Simulation summary

1. 4H-silicon carbide (No. 186), F<sub>i</sub>-O<sub>i</sub>, 4H polytype, charge -1, on the C site with 4 Si at 1.88 to 1.90 Å: DFT-r2SCAN (remark: such values missed their lab check) initial-state C 1s core-level binding energy shift relative to the pristine crystal for an atom 1.6 Å from the defect center 0.24 eV, C 1s binding-energy shift from the defect-free crystal in the initial-state approximation (average of 2 atoms 2.4 Å from the defect center) -0.80 eV, initial-state C 1s core-level binding-energy shift relative to the perfect crystal (single atom 2.9 Å from the defect center, lower value of the 2 inequivalent sites at that distance) -0.83 eV, mean C 1s BE shift vs. defect-free bulk in the initial-state approximation (2 atoms 2.9 Å from the defect centre, higher-valued of 2 groups at this distance) -0.48 eV, initial-state C 1s core-level binding energy shift relative to the pristine crystal for an atom 3.5 Å from the defect center -0.56 eV, initial-state C 1s core-level binding energy shift relative to the pristine crystal for an atom 3.6 Å from the defect center -0.34 eV
2. cubic diamond (carbon), Ge<sub>C</sub>-N<sub>C</sub>, charge -1: DFT-r2SCAN (remark: such values missed their lab check) C 1s binding-energy shift from the defect-free crystal in the initial-state approximation (average of 2 atoms 1.9 Å from the defect center) -0.17 eV, initial-state C 1s core-level binding energy shift relative to the pristine crystal for an atom 2.1 Å from the defect center -1.98 eV, initial-state C 1s core-level binding energy shift relative to the pristine crystal for an atom 2.2 Å from the defect center -3.88 eV, C 1s binding-energy shift from the defect-free crystal in the initial-state approximation (average of 2 atoms 2.3 Å from the defect center) -1.67 eV, C 1s binding-energy shift from the defect-free crystal in the initial-state approximation (average of 2 atoms 2.5 Å from the defect center) -0.84 eV, C 1s binding-energy shift from the defect-free crystal in the initial-state approximation (average of 2 atoms 2.6 Å from the defect center) -0.51 eV